First-principles data

At the HSEsol level, neutral P on the As site (P_As) (next to 4 In) in In3Ga3P4As2 in Pmm2, no. 25 (24-atom cell) shows a calculated widest band gap in the vicinity of the Fermi level of 1.246 eV and a calculated energy of the lowest unoccupied state relative to the highest occupied state of 1.246 eV.